Simulation summary

Task: estimate the HSE06 result for Ag₂RaSiSe₄ (I222, #23).
Answer: electron band mass 0.20 m0

Q: What does PBEsol give for MoBa₃O₆ (C2/m, #12) (under +6.75% shear between [100] and [010]) (remark: doubtful)?
A: The electron band mass is 0.82 m0.

Q: What does r2SCAN+D3(BJ) give for C₁₀H₇As₃ (P1̄, #2) (remark: doubtful)?
A: The electron band mass is 0.92 m0.

Q: What does r2SCAN+D3(BJ) give for CCl3F (Pnma) (remark: doubtful)?
A: The electron band mass is 3.90 m0.